First-principles data

Within r2SCAN+rVV10, Ru substituting for Se in free-standing monolayer 2H-WSe2 (remark: a lower bound, as the guest's own compounds aren't counted; not checked against measurements) is found to have a formation energy E_f of the neutral defect in the W-rich limit, relative to hcp Ru of 3.78 eV and a formation energy E_f of the neutral defect in the Se-rich limit, relative to hcp Ru of 4.59 eV.
N_S in the top S plane paired with the nearest-site N_S in the bottom plane of free-standing ML 2H-WS2 was studied in r2SCAN+rVV10 (remark: not checked against measurements), where its ΔHf of the neutral defect from N2 gas and α-S equals 3.40 eV.
Within hybrid DFT (HSE06), an adatom of Ag on free-standing monolayer h-BN (remark: not checked against measurements) is found to have an E_f(q = 0), μ_Ag = μ(fcc Ag) of 2.36 eV.
niobium atom replacing molybdenum next to a missing sulfur atom in a free-standing 2H-MoS2 monolayer was studied in r2SCAN+rVV10 (remark: a lower bound, as the guest's own compounds aren't counted; not checked against measurements), where its E^f(q = 0) at the Mo-rich limit, Nb chemical potential set by bulk bcc Nb equals 1.00 eV and its E^f(q = 0) at the S-rich limit, Nb chemical potential set by bulk bcc Nb equals -0.39 eV.
Within hybrid DFT (HSE06), an adatom of O on the Se face of free-standing Janus 2H-MoSSe monolayer (remark: not checked against measurements) is found to have an E_f(q = 0), O2 gas reference of 0.57 eV.
Within hybrid DFT (HSE06), I_S point defect in suspended monolayer 1T-SnS2 (remark: not checked against measurements) is found to have a formation energy of the neutral defect relative to solid I and α-S of 0.98 eV.
Within r2SCAN+rVV10, Cr substituting for Mo in free-standing monolayer 2H-MoSe2 (remark: a lower bound, as the guest's own compounds aren't counted; not checked against measurements) is found to have an E^f(q = 0) at the Mo-rich limit, Cr chemical potential set by bulk bcc Cr of 1.00 eV and an E^f(q = 0) at the Se-rich limit, Cr chemical potential set by bulk bcc Cr of -1.05 eV.
the V_Se–V_Se vacancy pair (adjacent sites, same plane) in free-standing puckered ML SnSe was studied in rev-vdW-DF2 (remark: not checked against measurements), where its formation energy in the neutral charge state (μ_Se from bulk Se) equals 3.64 eV, its E^f(q = 0) at the Sn-rich limit equals 2.27 eV and its E^f(q = 0) at the Se-rich limit equals 3.64 eV.
Sb_S point defect in suspended monolayer 1T-HfS2 was studied in r2SCAN+rVV10 (remark: a lower bound, as the guest's own compounds aren't counted; not checked against measurements), where its defect formation energy in the neutral charge state, Hf-rich limit, elemental solid Sb reference equals 0.98 eV and its defect formation energy in the neutral charge state, S-rich limit, elemental solid Sb reference equals 3.58 eV.
Na adsorbed on a freestanding phosphorene monolayer was studied in rev-vdW-DF2 (remark: depends on the cell's size; not checked against measurements), where its formation enthalpy of the neutral defect with respect to bcc Na equals -0.50 eV.
Within r2SCAN+rVV10, substitutional defect Ge_Se in an unsupported InSe sheet one monolayer thick (remark: a lower bound, as the guest's own compounds aren't counted; not checked against measurements) is found to have an E_f (q = 0, In-rich, μ_Ge = μ(diamond-structure Ge)) of 1.79 eV and an E_f (q = 0, Se-rich, μ_Ge = μ(diamond-structure Ge)) of 2.98 eV.
Nb on Pt's site in free-standing monolayer 1T-PtSe2 was studied in hybrid DFT (HSE06) (remark: a hybrid suits the metal reservoir poorly; not checked against measurements), where its formation energy when neutral (from bcc Nb and fcc Pt) equals -0.53 eV.
Within hybrid DFT (HSE06), Hf on Mo's site beside a vacancy of Te in free-standing monolayer 2H-MoTe2 (remark: a lower bound, as the guest's own compounds aren't counted; not checked against measurements) is found to have a formation energy E_f of the neutral defect in the Mo-rich limit, relative to hcp Hf of 1.05 eV and a formation energy E_f of the neutral defect in the Te-rich limit, relative to hcp Hf of 0.55 eV.
Within r2SCAN+rVV10, C_Se point defect in suspended monolayer 1T-SnSe2 (remark: depends on the cell's size; the same atoms are lower as another defect; a lower bound, as the guest's own compounds aren't counted; not checked against measurements) is found to have a formation energy for q = 0, Sn-rich, with μ_C set by graphite of 4.02 eV and a formation energy for q = 0, Se-rich, with μ_C set by graphite of 4.58 eV.
O adatom defect on a suspended 1T-ZrSe2 monolayer was studied in hybrid DFT (HSE06) (remark: the same atoms are lower as another defect; a lower state was found; not checked against measurements), where its E_f(q = 0), O2 gas reference equals 1.29 eV.